Crystal  Symmetry  System  Functional  Remark  Result
diamond (carbon)  -  defect pair of a substitutional germanium dopant and the carbon self-interstitial  DFT-HSE06  -  pairing energy (Fermi level at the valence band maximum, positive = bound) 1.23 eV; pairing energy (Fermi level in the middle of the gap, positive = bound) 1.38 eV; pairing energy (neutral pair from neutral constituents, positive = bound) 1.38 eV
monoclinic In3BiS4  #9  bismuth self-interstitial, in the growth that favours it most  r²SCAN+rVV10 with HSE06 band edges  further charges may be stable  E_form (E_F at midgap) 1.01 eV
cubic In6PtGe2O9  #225  indium-on-platinum antisite defect  DD-RSH-CAM  -  (+3/+2) charge transition level above the VBM 1.47 eV; (+3/+2) charge transition level below the CBM 1.37 eV; (+2/+1) charge transition level above the VBM 1.53 eV; (+2/+1) charge transition level below the CBM 1.31 eV; (+1/0) charge transition level above the VBM 2.02 eV; (+1/0) charge transition level below the CBM 0.82 eV
α-Al2O3  R-3c  interstitial H next to interstitial H  DFT-HSE06  -  total spin moment for q = +2 0 Bohr magnetons; total spin moment for q = 0 0 Bohr magnetons; total spin moment for q = -2 0 Bohr magnetons
orthorhombic YScO3 (yttrium orthoscandate)  #73  (111) slab, O termination above 2 O  DFT-r2SCAN  -  displacement of surface oxygen atoms away from the middle of the slab -0.09 Å
Cu2MgSiSeS3  Cm  (001) surface, ending in half a plane of Cu over 2 S, from the bulk band edges  DFT-HSE06  -  EA 2.86 eV
trigonal KFr2I3  #164  V_{K} migration, ion charge: 1, path: the easiest  HSE06 on a learned potential's paths  -  E_m 0.66 eV
rhombohedral YRbO2  #166  barium at the rubidium position, in the growth that favours it most  r²SCAN with HSE06 band edges  further charges may be stable  formation energy (charge +1, Fermi level at VBM) -2.78 eV
orthorhombic MnCrO4 (manganese(II) chromate)  #63  (112) slab, O termination above O  r²SCAN+U  -  surface energy γ 0.52 J/m2
Li2TaNbO6  R3  Li vacancy, site 3a at 0 0 0  r²SCAN with HSE06 band edges  -  number of unpaired electrons in the +2 charge state 1; number of unpaired electrons in the +1 charge state 0.00; number of unpaired electrons in the -1 charge state 0.00
rhombohedral TaEuBa2O6 (11-20) surface  #148  half a layer of O termination above O, from the bulk band edges  DFT-r2SCAN  -  EA 4.85 eV
triclinic C22H24N4O4Zn  #2  hydrogen vacancy, site 2i at 0.35 0.5 0.93  r²SCAN+rVV10 with HSE06 band edges  -  (+1/0) charge transition level above the VBM 1.93 eV; (+1/0) charge transition level below the CBM 0.94 eV; (0/-1) charge transition level above the VBM 2.62 eV; (0/-1) charge transition level below the CBM 0.24 eV
wurtzite GaN  P63mc  S on N's site next to interstitial F  DFT-r2SCAN  F_i can rearrange into a lower defect  pairing energy (S_{N} (q = +1) + F_{i} (q = -1) → (S_{N}-F_{i}) (q = 0), positive = bound) 0.59 eV
cubic Cr2AgS4 (110) surface  #227  S termination above Cr  DFT-r2SCAN  -  work function Φ 6.10 eV
monoclinic GaIn7O12  #15  oxygen self-interstitial, in the growth that favours it most  r²SCAN with HSE06 band edges  further charges may be stable  E_form (E_F at midgap) 2.77 eV
HfZrO4  Pc  Ta on Hf's site next to Y on Zr's site, an ordered alloy  DFT-HSE06  the host may rearrange around Y_Zr(+1)  pairing energy (Fermi level at the host's own trapped hole's level, positive = bound) 0.06 eV